HSE06 gives Cr3Si-type Nb₃Rh (+1% uniaxial strain along [110], other dimensions held) a mean density of states in a window of roughly ±0.2 eV centred on EF of 0.389 states/eV per atom, an energy relative to the unstrained structure of 1.829 meV atom⁻¹ and an applied uniaxial stress (σ > 0 for tension) of 3.448 GPa.

PBEsol predicts that In2GaAlP4 in P3m1 (at 4 GPa) has a softest optical mode frequency at q = 0 (negative if unstable) of 39.81 cm⁻¹.